{"formula": "K₂PdSe₂", "sg": "Immm", "xc": "optB86b-vdW", "ΔHf [eV atom⁻¹]": -0.94}
{"formula": "Ca₂Cl₃F", "sg": "P4₂/mcm", "xc": "r2SCAN+rVV10", "ΔHf [eV atom⁻¹]": -3.02}